First-principles data

crystal  case  method  remark  standard Gibbs energy difference (products − reactants) at 25 °C [kJ mol⁻¹]
the aqueous conversion of [Fe(C3H4N2)(OH)(H2O)4]⁺ (octahedral, quintet, ligand bound by 1 ring N, protonated at ring N) to [Fe(C3H4N2)(OH)(H2O)2]⁺ (tetrahedral, quintet, ligand bound by 1 ring N, protonated at ring N)  balanced by liquid water; ligand, in any protonation state: pyrazole  LC-ωPBE-D3(BJ)/SMD//B3LYP-D4 with no outer waters  not checked against measurements  3.2
aqueous conversion of [Y(OH)2(H2O)5]⁺ (capped octahedral, singlet) to [Y(OH)2(H2O)6]⁺ (dodecahedral, singlet)  balanced by liquid water  LC-ωPBE-D3(BJ)/SMD//B3LYP-D4 with no outer waters  not checked against measurements  10.6
aqueous conversion of [Pb(C2H3O2)(H2O)3]⁺ (roughly square pyramidal, singlet, ligand bound by 2 carboxyl O) to [Pb(C2H3O2)(H2O)2]⁺ (pyramidal, with the ion at the apex, singlet, ligand bound by 2 carboxyl O)  balanced by liquid water; ligand, in any protonation state: acetate  r²SCAN-D4/SMD//B3LYP-D4 with no outer waters  not checked against measurements  3.9
aqueous conversion of [In(C9H6NO)(H2O)4]²⁺ (octahedral, singlet, ligand bound by 1 phenolic O and 1 ring N) to [In(C9H6NO)(H2O)5]²⁺ (pentagonal bipyramidal, singlet, ligand bound by 1 phenolic O and 1 ring N)  balanced by liquid water; ligand, in any protonation state: 8-hydroxyquinolinate  r²SCAN-D4/SMD//B3LYP-D4 with no outer waters  not checked against measurements; a structure keeps a stray imaginary mode  11.9